Calculated properties

Formula	Symmetry	Case	experimental value	Theory	Remark	Result
CaV2O6	C2/m	-1% uniaxial strain along [001]	-	LAK	-	theoretical band gap 3.32 eV
NiWO4	P2/c	-	-	TPSS	not the ground state	magnetic moment per atom 0.33 Bohr magnetons per atom
Rb2NaZnF6	Fm-3m	-	-	r²SCAN+SOC	-	formation energy per atom -2.64 eV atom⁻¹
MgCa	Pm-3m	using the CaZn cell parameters	-	PET-OMat-S (machine-learned potential)	without LO-TO splitting	ω_max(Γ) 266 cm-1
CuK4CsO2Se	P4/mmm	uniaxial [001] strain of -0.75%	-	DFT-PBEsol	-	lowest ω_opt(Γ) (< 0 if imaginary) 50.77 cm-1
YHBr2	P63/mmc	-	-	G0W0+BSE	-	index of refraction n at a wavelength of 589 nm accounting for electron-hole attraction 2.156
MAX-phase AlTi2N	-	-	-	PET-OMat-S (machine-learned potential)	-	mean atomic volume 13.3 A^3/atom
Cd4MgTe5	R3m	-	-	PET-MAD-S 1.6+D3(BJ) (machine-learned potential)	-	bulk modulus K 39 GPa
Zr2LaKO6	P4/mmm	-	-	SevenNet-0 (machine-learned potential)	-	formation energy per atom -3.17 eV atom⁻¹
AgAlSe2	P3m1	-0.75% uniaxial strain along [1-100]	unstrained AgAlSe2 (chalcopyrite, I-42d): band gap 2.55 eV	GW (G0W0@HSE06)	-	theoretical band gap 2.20 eV
Si3Te4	R-3m	using the Ge3Te4 cell parameters	-	DFT (r2SCAN)	doubtful	near-Fermi-level density of states (DOS, window half-width ≈ 0.2 eV) 0.457 states/eV per atom
RuW2Ta3	P4/mmm	-	-	TPSS	-	formation energy per atom -0.22 eV atom⁻¹
NbTaSi2C4	P3m1	-2.4% uniaxial strain along [11-20], other dimensions held	-	hybrid DFT (HSE06)	-	theoretical band gap 0.00 eV
Ga2Tl2S3Te	P3m1	at p = 1.5 GPa	-	DFT (LDA)	-	lowest ω_opt(Γ) (< 0 if imaginary) 20.06 cm-1
Cu4Ni2Y	I4/mmm	using the YNi2Zn4 cell parameters	-	DFT (r2SCAN)	-	near-Fermi-level density of states (DOS, window half-width ≈ 0.2 eV) 0.502 states/eV per atom
AuKNaP	Ama2	-	-	DFT (r2SCAN)	without LO-TO splitting	ω_max(Γ) 331 cm-1